First-principles data

- Al6MoO12 (space group R-3): r²SCAN (remark: doubtful) average electron effective mass 6.66 mₑ
- 2H-carborundum (space group P63mc), -2.25% [11-20] uniaxial strain, lateral dimensions fixed: rev-vdW-DF2 average electron effective mass 0.35 mₑ [observed: unstrained SiC (α, wurtzite, P63mc): electron mass = 0.6 m_e]
- GaInN2 (space group R-3m): GGA-PBEsol average electron effective mass 0.27 mₑ
- NbO5Ta (space group Pmm2), (001) biaxial strain, ε = +1%: GGA-PBE average electron effective mass 0.57 mₑ
- LiSbSe2 (space group R-3m): DFT-LDA average electron effective mass 0.16 mₑ
- tetragonal lead(II) titanate (space group P4mm), (110) biaxial strain, ε = -1.2%: GGA-PBE (remark: doubtful) average electron effective mass 0.99 mₑ
- B2NP (space group C2/m): DFT-LDA average electron effective mass 0.25 mₑ
- CdTe2Zn (space group P3m1), (0001) biaxial strain, ε = -0.75%: GGA-PBE average electron effective mass 0.07 mₑ